Computed values

At the MACE-MPA-0 (machine-learned potential) level, SnGeBi2Sb2S8 (space group P2) (remark: without LO-TO splitting) shows a highest phonon wavenumber at q = 0 (without LO–TO splitting) of 285 cm⁻¹.
At the PET-MAD-S 1.6 (machine-learned potential) level, TaGeSi (space group I4mm) shows an E_form of -0.2 eV per atom.
According to AM05, SrCaTi2O6 (space group Fm-3m) (remark: doubtful) has a hole conductivity effective mass (directional harmonic mean) of 1.097 m_e.
According to DFT-PBE, Fe3In (space group Pm-3m) has a theoretical density of 8.473 g cm⁻³, a mean nearest-neighbour (NN) spacing of 2.695 angstrom, a lattice constant a of 3.811 angstrom and an average distance from the Fe site to its 12 nearest neighbors of 2.695 angstrom.